First-principles data

A Ga atom (with a share of the trapped electrons; neighbours O at 1.88, 1.93 and 1.97 Å; nearest metal Ga at 3.12 Å; 1.76 Å from the defect) at an O vacancy (charge 0; the missing O was bonded to 1 In and 3 Ga; nearest metals Ga at 1.8 Å, Ga at 2.3 Å, Ga at 2.3 Å, In at 2.4 Å and Ga at 3.6 Å) in amorphous InGaZnO4 (a-InGaZnO4) was studied in r2SCAN (remark: not checked against measurements; a learned potential made the glass; it may ionize in a larger cell; with the core hole its sign may differ), where its initial-state contribution to the Ga 1s binding energy shift from the average over Ga atoms in the defect-free film equals -0.20 eV and its Ga 1s binding energy shift in the initial-state approximation, relative to the same atom without the defect equals -0.31 eV.